detailed balance with unit sticking on r2SCAN+rVV10//rev-vdW-DF2 run on Mo(PF3)6/MoSi2(110) (tetragonal phase, Mo/Si-terminated) (remark: the same calculation in rev-vdW-DF2 missed its lab check on binding energies) finished: log10 of the desorption rate constant in s⁻¹ (200 °C) = 10.1, log10 of the desorption rate constant in s⁻¹ (300 °C) = 11.3, log10 of the desorption rate constant in s⁻¹ (400 °C) = 12.2
detailed balance with unit sticking on RPBE//rev-vdW-DF2 run on Al(CH3)2Cp adsorbed on Al-terminated NiAl(100) (remark: the same calculation in rev-vdW-DF2 missed its lab check on binding energies; an adsorbate's ring lies on the surface, and has nearly left its metal) finished: log10 of the desorption rate constant in s⁻¹ (200 °C) = 7.7, log10 of the desorption rate constant in s⁻¹ (300 °C) = 9.9, log10 of the desorption rate constant in s⁻¹ (400 °C) = 11.4
detailed balance with unit sticking on optB88-vdW//rev-vdW-DF2 run on CF2O adsorbed on Ir(100) (remark: the same calculation in rev-vdW-DF2 missed its lab check on binding energies) finished: log10 of the desorption rate constant in s⁻¹ (200 °C) = 10.0, log10 of the desorption rate constant in s⁻¹ (300 °C) = 11.2, log10 of the desorption rate constant in s⁻¹ (400 °C) = 12.0
detailed balance with unit sticking on optB88-vdW//rev-vdW-DF2 run on Zr(N(CH3)2)3Cp adsorbed on Al-terminated D023-ZrAl3(110) (remark: the same calculation in rev-vdW-DF2 missed its lab check on binding energies) finished: log10 of the desorption rate constant in s⁻¹ (200 °C) = 4.0, log10 of the desorption rate constant in s⁻¹ (300 °C) = 7.0, log10 of the desorption rate constant in s⁻¹ (400 °C) = 9.0
detailed balance with unit sticking on r2SCAN+rVV10//rev-vdW-DF2 run on Al(iPr-amd)I2 adsorbed on Al/Cu-terminated η2-CuAl(001) (axes b < c < a), iPr-amd: N,N'-diisopropylacetamidinate (remark: the same calculation in rev-vdW-DF2 missed its lab check on binding energies; some starts fell apart, so it may be short-lived) finished: log10 of the desorption rate constant in s⁻¹ (200 °C) = -1.4, log10 of the desorption rate constant in s⁻¹ (300 °C) = 2.3, log10 of the desorption rate constant in s⁻¹ (400 °C) = 4.8
detailed balance with unit sticking on optB88-vdW//rev-vdW-DF2 run on Al(C2H5)2I on Al/Sc-terminated Al3Sc(111) (remark: the same calculation in rev-vdW-DF2 missed its lab check on binding energies; an adsorbate has partly split; some starts fell apart, so it may be short-lived) finished: log10 of the desorption rate constant in s⁻¹ (300 °C) = 0.3, log10 of the desorption rate constant in s⁻¹ (400 °C) = 2.8
detailed balance with unit sticking on optB88-vdW//rev-vdW-DF2 run on TaCp(CO)4 adsorbed on N-terminated ε-TaN(10-11) (remark: the same calculation in rev-vdW-DF2 missed its lab check on binding energies) finished: log10 of the desorption rate constant in s⁻¹ (200 °C) = -21.9, log10 of the desorption rate constant in s⁻¹ (300 °C) = -14.6, log10 of the desorption rate constant in s⁻¹ (400 °C) = -9.5
detailed balance with unit sticking on optB88-vdW//rev-vdW-DF2 run on CH3CHNH(ads) on Pt(111) (remark: the same calculation in rev-vdW-DF2 missed its lab check on binding energies) finished: log10 of the desorption rate constant in s⁻¹ (200 °C) = 4.1, log10 of the desorption rate constant in s⁻¹ (300 °C) = 6.5, log10 of the desorption rate constant in s⁻¹ (400 °C) = 8.2
detailed balance with unit sticking on r2SCAN+rVV10//rev-vdW-DF2 run on AlH(N(CH3)2)2 adsorbed on Al/Cu-terminated θ-CuAl2(101) (remark: the same calculation in rev-vdW-DF2 missed its lab check on binding energies) finished: log10 of the desorption rate constant in s⁻¹ (200 °C) = -8.4, log10 of the desorption rate constant in s⁻¹ (300 °C) = -3.5, log10 of the desorption rate constant in s⁻¹ (400 °C) = -0.2
detailed balance with unit sticking on rev-vdW-DF2 run on adsorbed HfF4 on the silicon-terminated (210) surface of HfSi (indexed with b < c < a) (remark: this method missed its lab check on binding energies) finished: log10 of the desorption rate constant in s⁻¹ (200 °C) = -6.0, log10 of the desorption rate constant in s⁻¹ (300 °C) = -2.0, log10 of the desorption rate constant in s⁻¹ (400 °C) = 0.8
detailed balance with unit sticking on rev-vdW-DF2 run on SiCl3I(ads) on Mo5Si3(110) with Si termination (remark: this method missed its lab check on binding energies) finished: log10 of the desorption rate constant in s⁻¹ (200 °C) = 10.3, log10 of the desorption rate constant in s⁻¹ (300 °C) = 11.3, log10 of the desorption rate constant in s⁻¹ (400 °C) = 12.0
detailed balance with unit sticking on rev-vdW-DF2 run on ZrF3 adsorbed on Si-terminated ZrSi2(021) (c < a < b) (remark: this method missed its lab check on binding energies) finished: log10 of the desorption rate constant in s⁻¹ (200 °C) = -13.5, log10 of the desorption rate constant in s⁻¹ (300 °C) = -8.1, log10 of the desorption rate constant in s⁻¹ (400 °C) = -4.3
detailed balance with unit sticking on r2SCAN+rVV10//rev-vdW-DF2 run on Al(C2H5)3 on Al/Ru-terminated RuAl(110) (remark: the same calculation in rev-vdW-DF2 missed its lab check on binding energies; the slab's lower magnetic state isn't used) finished: log10 of the desorption rate constant in s⁻¹ (200 °C) = -9.7, log10 of the desorption rate constant in s⁻¹ (300 °C) = -4.6, log10 of the desorption rate constant in s⁻¹ (400 °C) = -1.0